Calculated properties

KCuS (Cmcm, No. 63) was studied in r2SCAN meta-GGA, where its E_form equals -0.86 eV per atom. Zr₂Ti₂PbAs (I4mm, No. 107) was studied in r2SCAN meta-GGA, where its E_form equals -0.66 eV per atom. CsBiSTe (R3m, No. 160) was studied in RPA@r2SCAN, where its E_form equals -0.82 eV per atom. Within HSE06 hybrid DFT, AgLaPtAu (R3m) (remark: doubtful: it includes the strain energy of another functional's geometry) is found to have an E_form of -0.68 eV per atom. SrWS4 (I41/a) was studied in r2SCAN+SOC, where its E_form equals -1.17 eV per atom. Within r2SCAN meta-GGA, Ca₂O₂Cl₃ (C2/m, No. 12) is found to have an E_form of -2.09 eV per atom. Within HSE06 hybrid DFT, InGa3As3Sb (Pm) is found to have an E_form of -0.34 eV per atom. ZnAlBiS (R3m, No. 160) was studied in PET-OMAD-S (machine-learned potential), where its E_form equals -0.25 eV per atom. Within r2SCAN+rVV10, HfCo₂B₂ (I4/mmm, No. 139) is found to have an E_form of -0.66 eV per atom. Within r2SCAN+rVV10, ScZrRuPt (F-43m, No. 216) is found to have an E_form of -0.91 eV per atom. Rh₁₀NiPt (I4/mmm, No. 139) was studied in vdW-DF2, where its E_form equals 0.00 eV per atom. SrMgAg₂Zn₂ (P-3m1, No. 164) was studied in r2SCAN meta-GGA, where its E_form equals -0.22 eV per atom. Within PET-OMAD-S (machine-learned potential), YAgZn (P-6m2, No. 187) is found to have an E_form of -0.35 eV per atom. Within PET-OMat-S (machine-learned potential), Pt6AuBi (Fm-3m) is found to have an E_form of -0.01 eV per atom. Within DFT (PBEsol), W₂Al (I4/mcm, No. 140) is found to have an E_form of 0.20 eV per atom. Within HSE06 hybrid DFT, PbHg2ZnTe4 (Pmm2) is found to have an E_form of -0.33 eV per atom. Within rev-vdW-DF2, Ba₂Mn₂FeCoP₄ (C222, No. 21) (remark: doubtful: it includes the strain energy of another functional's geometry) is found to have an E_form of -0.87 eV per atom. BaZn₂P₂ (I4/mmm, No. 139) was studied in DFT (PBEsol), where its E_form equals -0.70 eV per atom. Ta₂Nb₂Pt (Cm, No. 8) was studied in DFT (PBEsol), where its E_form equals -0.23 eV per atom. Sc₃In₃GaN₇ (R3m, No. 160) was studied in r2SCAN meta-GGA, where its E_form equals -0.90 eV per atom. CsCaBrCl₂ (P4/mbm, No. 127) was studied in optB88-vdW (remark: doubtful: it includes the strain energy of another functional's geometry), where its E_form equals -2.53 eV per atom. Mg3ZnSe4 (I-42m) was studied in HSE06 hybrid DFT (remark: doubtful: it includes the strain energy of another functional's geometry), where its E_form equals -1.27 eV per atom. CaMgScAg3 (I4/mmm) was studied in PET-OMAD-S (machine-learned potential), where its E_form equals -0.26 eV per atom. Within DFT-LDA, TaTiSi₂ (Pmn2₁, No. 31) (remark: doubtful: it includes the strain energy of another functional's geometry) is found to have an E_form of -0.67 eV per atom.